At the r²SCAN on HSE06 geometries level, the Mg<sub>Zr</sub> defect in monoclinic ZrO<sub>2</sub> (charge -1, spin 1/2, about C1 symmetry, nucleus: Zr with 7 O at 2.03 to 2.25 Å, 2.2 Å from the atom with the most spin) (remark: this charge is never the stable one; the isotropic part is numerically unsure by about 3 MHz; the isotropic part lacks core polarization; in a test radical the isotropic part was over 25% off the all-electron value) shows an isotropic hyperfine parameter a for zirconium-91 of 11.0 MHz. According to r²SCAN on HSE06 geometries, the Ga<sub>Hf</sub> defect in HfZrO<sub>4</sub> [Pc, monoclinic] (polar orthorhombic phase, Hf and Zr in alternate (001) planes, charge +1, spin 1, about C1 symmetry, nucleus: Zr with 7 O at 2.02 to 2.35 Å, 2.35 Å from the atom with the most spin) (remark: a lower, rearranged state exists; the isotropic part is numerically unsure by about 3 MHz; the isotropic part lacks core polarization; in a test radical the isotropic part was over 25% off the all-electron value) has an isotropic hyperfine parameter a for zirconium-91 of 4.43 MHz.